First-principles data

Al17O21N3 (P1), Al on the N site, crystallographic site 1a located at 0.48, 0.24, 0.51 / r²SCAN with HSE06 band edges / emission width at 300 K (hole capture at charge 0) 0.76 eV
Mo3Sb7 (molybdenum antimonide) (Im-3m) / vdW-DF-cx / formation energy -0.03 eV per atom
alpha-alumina, vanadium replacing Al, defect formation energy minimized over growth conditions / r²SCAN with HSE06 band edges / formation energy with Fermi level at valence band top (charge +2) -4.56 eV / formation energy with Fermi level at valence band top (charge +1) -2.58 eV / formation energy with Fermi level at valence band top (charge 0) 0.56 eV / formation energy with Fermi level at valence band top (charge -1) 5.83 eV
Bi2MgO4 (C2/m), Pb replacing Bi, defect formation energy minimized over growth conditions / r²SCAN with HSE06 band edges / formation energy with Fermi level at valence band top (charge +1) 0.18 eV